Simulation summary

We ran r2SCAN on NiNbAs2 (Pnma, No. 62) and found that its mean Bader charge (Nb) is 1.25 e, its mean Bader charge (Ni) is 0.04 e and its mean Bader charge (As) is -0.64 e.